DFT results

H2O adsorbed on Cl-precovered Ir(111) with 7.8 Cl atoms per nm², 1.03 nm² cell by rev-vdW-DF2 (remark: the layer rearranges into a higher form than its reference, and a lower one may exist; the search may have missed a lower arrangement of the layer) => shortest O–Ir bond length between adsorbate and surface 2.13 Å, length of the O–H bond in the adsorbed state 1.00 Å